| Formula | Symmetry | Functional | Electric field gradient V_zz at Sr [×10²¹ V/m²] | η of the EFG at Sr | Modulus of the strontium nuclear quadrupole coupling e²Qq/h [MHz] | Frequency of the uppermost Sr NQR line [MHz] | Electric field gradient V_zz at Ge [×10²¹ V/m²] | η of the EFG at Ge |
|---|---|---|---|---|---|---|---|---|
| GeS5Sr4 | I4 | r2SCAN+rVV10 | -1.24 | 0.71 | 9.15 | 1.46 | -15.0 | 0.00 |